When Ga2O3 (C2/m) is measured, the thermal conductivity is 0.2 W/(cm K) (β). Within r2SCAN, β-gallium(III) oxide [C2/m] is found to have a κl,avg (300 K) of 18.35 W m⁻¹ K⁻¹ and an average lattice thermal conductivity of the isotopically pure crystal at 300 K of 18.54 W m⁻¹ K⁻¹.
Measurements on CdSe (P63mc) find a thermal conductivity of 0.063 W/(cm K) (300 K), a thermal conductivity of 6.2 W/(m K) (hexagonal, point group 6mm, single crystal, in the basal plane, 293 K) and a thermal conductivity of 6.9 W/(m K) (hexagonal, point group 6mm, single crystal, along c, 293 K). Within PET-OMAD-S+D3(BJ) (machine-learned potential), wurtzite cadmium selenide [P63mc] is found to have a κl,avg (300 K) of 6.084 W m⁻¹ K⁻¹, an in-plane (⊥ c) lattice thermal conductivity at 300 K of 5.718 W m⁻¹ K⁻¹, a c-axis lattice thermal conductivity at 300 K of 6.815 W m⁻¹ K⁻¹ and an average lattice thermal conductivity of the isotopically pure crystal at 300 K of 6.235 W m⁻¹ K⁻¹.
As measured, SiC (F-43m) has a thermal conductivity of 490 W/(m K) (β (3C), single crystal, 300 K). 3C-SiC [F-43m] was studied in PET-OMAD-S (machine-learned potential), where its κl,avg (300 K) equals 502.3 W m⁻¹ K⁻¹ and its average lattice thermal conductivity of the isotopically pure crystal at 300 K equals 583.8 W m⁻¹ K⁻¹.
rhombohedral ordered In0.5Al0.5N [R-3m] (+3.6% biaxial strain in the (0001) plane) was studied in PET-OMAD-S+D3(BJ) (machine-learned potential), where its κl,avg (300 K) equals 6.779 W m⁻¹ K⁻¹, its in-plane (⊥ c) lattice thermal conductivity at 300 K equals 5.904 W m⁻¹ K⁻¹, its c-axis lattice thermal conductivity at 300 K equals 8.528 W m⁻¹ K⁻¹ and its average lattice thermal conductivity of the isotopically pure crystal at 300 K equals 6.782 W m⁻¹ K⁻¹.
trigonal Mg2ZnO3 [P3m1] (at 12 GPa) was studied in r2SCAN, where its κl,avg (300 K) equals 34.87 W m⁻¹ K⁻¹, its in-plane (⊥ c) lattice thermal conductivity at 300 K equals 31.00 W m⁻¹ K⁻¹, its c-axis lattice thermal conductivity at 300 K equals 42.59 W m⁻¹ K⁻¹ and its average lattice thermal conductivity of the isotopically pure crystal at 300 K equals 36.59 W m⁻¹ K⁻¹.
normal spinel Mg2SnO4 [Fd-3m] was studied in r2SCAN, where its κl,avg (300 K) equals 28.80 W m⁻¹ K⁻¹ and its average lattice thermal conductivity of the isotopically pure crystal at 300 K equals 30.14 W m⁻¹ K⁻¹.
trigonal MgZn5S3Se3 [P3m1] was studied in r2SCAN (remark: doubtful), where its κl,avg (300 K) equals 11.60 W m⁻¹ K⁻¹ and its c-axis lattice thermal conductivity at 300 K equals 7.988 W m⁻¹ K⁻¹.
Within PET-OMAD-S (machine-learned potential), trigonal Al3PSb2 [P3m1] (+0.8% uniaxial strain along [0001]) is found to have a κl,avg (300 K) of 18.52 W m⁻¹ K⁻¹, an in-plane (⊥ c) lattice thermal conductivity at 300 K of 20.46 W m⁻¹ K⁻¹, a c-axis lattice thermal conductivity at 300 K of 14.65 W m⁻¹ K⁻¹ and an average lattice thermal conductivity of the isotopically pure crystal at 300 K of 18.75 W m⁻¹ K⁻¹.
Within r2SCAN, hexagonal Ga4PN3 [P63mc] is found to have a κl,avg (300 K) of 53.77 W m⁻¹ K⁻¹, an in-plane (⊥ c) lattice thermal conductivity at 300 K of 48.06 W m⁻¹ K⁻¹, a c-axis lattice thermal conductivity at 300 K of 65.20 W m⁻¹ K⁻¹ and an average lattice thermal conductivity of the isotopically pure crystal at 300 K of 56.20 W m⁻¹ K⁻¹.
GaAl2N3 [P3m1] (-2% biaxial strain in the (0001) plane) was studied in PET-OMat-S (machine-learned potential), where its κl,avg (300 K) equals 146.3 W m⁻¹ K⁻¹, its in-plane (⊥ c) lattice thermal conductivity at 300 K equals 173.7 W m⁻¹ K⁻¹, its c-axis lattice thermal conductivity at 300 K equals 91.67 W m⁻¹ K⁻¹ and its average lattice thermal conductivity of the isotopically pure crystal at 300 K equals 155.0 W m⁻¹ K⁻¹.
Within PET-OMat-S (machine-learned potential), rhombohedral LaGaO3 [R-3c] (at 5 GPa) is found to have a κl,avg (300 K) of 3.424 W m⁻¹ K⁻¹, an in-plane (⊥ c) lattice thermal conductivity at 300 K of 3.248 W m⁻¹ K⁻¹, a c-axis lattice thermal conductivity at 300 K of 3.776 W m⁻¹ K⁻¹ and an average lattice thermal conductivity of the isotopically pure crystal at 300 K of 3.431 W m⁻¹ K⁻¹.
tetragonal CuInSnS4 [I-4] was studied in PET-OMAD-S+D3(BJ) (machine-learned potential) (remark: doubtful), where its κl,avg (300 K) equals 3.697 W m⁻¹ K⁻¹, its in-plane (⊥ c) lattice thermal conductivity at 300 K equals 3.267 W m⁻¹ K⁻¹, its c-axis lattice thermal conductivity at 300 K equals 4.557 W m⁻¹ K⁻¹ and its average lattice thermal conductivity of the isotopically pure crystal at 300 K equals 3.735 W m⁻¹ K⁻¹.
Within r2SCAN, tetragonal NaCaP [P4/nmm] is found to have a κl,avg (300 K) of 4.949 W m⁻¹ K⁻¹, an in-plane (⊥ c) lattice thermal conductivity at 300 K of 4.763 W m⁻¹ K⁻¹, a c-axis lattice thermal conductivity at 300 K of 5.323 W m⁻¹ K⁻¹ and an average lattice thermal conductivity of the isotopically pure crystal at 300 K of 4.995 W m⁻¹ K⁻¹.
Within r2SCAN, hexagonal LiO (lithium peroxide) [P-62m] (at 6 GPa) is found to have a κl,avg (300 K) of 12.58 W m⁻¹ K⁻¹, an in-plane (⊥ c) lattice thermal conductivity at 300 K of 11.46 W m⁻¹ K⁻¹, a c-axis lattice thermal conductivity at 300 K of 14.82 W m⁻¹ K⁻¹ and an average lattice thermal conductivity of the isotopically pure crystal at 300 K of 12.67 W m⁻¹ K⁻¹.
Experimentally, CdTe (F-43m) has a thermal conductivity of 6.3 W/(m K). Within PET-OMAD-S+D3(BJ) (machine-learned potential), zinc-blende cadmium telluride [F-43m] is found to have a κl,avg (300 K) of 5.886 W m⁻¹ K⁻¹ and an average lattice thermal conductivity of the isotopically pure crystal at 300 K of 6.029 W m⁻¹ K⁻¹.
orthorhombic CdZnSeTe [I212121] was studied in PET-MAD-S 1.6+D3(BJ) (machine-learned potential) (remark: doubtful), where its κl,avg (300 K) equals 4.908 W m⁻¹ K⁻¹ and its average lattice thermal conductivity of the isotopically pure crystal at 300 K equals 4.994 W m⁻¹ K⁻¹.
Within r2SCAN, hexagonal RbZnSb [P-6m2] is found to have a κl,avg (300 K) of 3.022 W m⁻¹ K⁻¹, an in-plane (⊥ c) lattice thermal conductivity at 300 K of 3.910 W m⁻¹ K⁻¹, a c-axis lattice thermal conductivity at 300 K of 1.246 W m⁻¹ K⁻¹ and an average lattice thermal conductivity of the isotopically pure crystal at 300 K of 3.088 W m⁻¹ K⁻¹.
MgZnSe2 [P-4m2] (at 4 GPa) was studied in PET-OMat-S (machine-learned potential), where its κl,avg (300 K) equals 11.70 W m⁻¹ K⁻¹, its in-plane (⊥ c) lattice thermal conductivity at 300 K equals 12.27 W m⁻¹ K⁻¹, its c-axis lattice thermal conductivity at 300 K equals 10.55 W m⁻¹ K⁻¹ and its average lattice thermal conductivity of the isotopically pure crystal at 300 K equals 12.22 W m⁻¹ K⁻¹.
Within PET-OMAD-S (machine-learned potential), MgCd2S3 [P3m1] (+2.4% biaxial strain in the (0001) plane) is found to have a κl,avg (300 K) of 10.46 W m⁻¹ K⁻¹, an in-plane (⊥ c) lattice thermal conductivity at 300 K of 12.01 W m⁻¹ K⁻¹, a c-axis lattice thermal conductivity at 300 K of 7.383 W m⁻¹ K⁻¹ and an average lattice thermal conductivity of the isotopically pure crystal at 300 K of 10.79 W m⁻¹ K⁻¹.
Within PET-MAD-S 1.6+D3(BJ) (machine-learned potential), tetragonal MgS (magnesium sulfide) [P42/mnm] (+2% biaxial strain in the (110) plane) is found to have a κl,avg (300 K) of 20.43 W m⁻¹ K⁻¹, an in-plane (⊥ c) lattice thermal conductivity at 300 K of 17.80 W m⁻¹ K⁻¹, a c-axis lattice thermal conductivity at 300 K of 25.70 W m⁻¹ K⁻¹ and an average lattice thermal conductivity of the isotopically pure crystal at 300 K of 21.15 W m⁻¹ K⁻¹.
tetragonal In2GaAlAs4 [I-4] was studied in PET-MAD-S 1.6 (machine-learned potential), where its κl,avg (300 K) equals 16.46 W m⁻¹ K⁻¹, its in-plane (⊥ c) lattice thermal conductivity at 300 K equals 17.14 W m⁻¹ K⁻¹, its c-axis lattice thermal conductivity at 300 K equals 15.11 W m⁻¹ K⁻¹ and its average lattice thermal conductivity of the isotopically pure crystal at 300 K equals 16.53 W m⁻¹ K⁻¹.
GaB2N2P [I-4m2] (at 3 GPa) was studied in PET-OMat-S (machine-learned potential), where its κl,avg (300 K) equals 40.45 W m⁻¹ K⁻¹, its in-plane (⊥ c) lattice thermal conductivity at 300 K equals 46.22 W m⁻¹ K⁻¹ and its average lattice thermal conductivity of the isotopically pure crystal at 300 K equals 42.43 W m⁻¹ K⁻¹.
Within r2SCAN, rhombohedral ordered Mg0.75Zn0.25O [R-3m] (-0.8% uniaxial strain along [1-100]) is found to have a κl,avg (300 K) of 13.12 W m⁻¹ K⁻¹, an in-plane (⊥ c) lattice thermal conductivity at 300 K of 16.36 W m⁻¹ K⁻¹, a c-axis lattice thermal conductivity at 300 K of 6.645 W m⁻¹ K⁻¹ and an average lattice thermal conductivity of the isotopically pure crystal at 300 K of 13.78 W m⁻¹ K⁻¹.
Within PET-OMAD-S (machine-learned potential), hexagonal Mg5ZnO6 [P-6m2] (+1% biaxial strain in the (11-20) plane) is found to have a κl,avg (300 K) of 21.31 W m⁻¹ K⁻¹, an in-plane (⊥ c) lattice thermal conductivity at 300 K of 20.24 W m⁻¹ K⁻¹, a c-axis lattice thermal conductivity at 300 K of 23.45 W m⁻¹ K⁻¹ and an average lattice thermal conductivity of the isotopically pure crystal at 300 K of 22.13 W m⁻¹ K⁻¹.